| Formula | Symmetry | System | Method | Remark | Binding energy of an extra cadmium atom to the host lattice [eV] |
|---|---|---|---|---|---|
| GaZr4N3 | P63/mmc | interstitial Cd | DFT (r2SCAN) | with one Ga atom pushed out of its site, with the framework broken | -0.83 |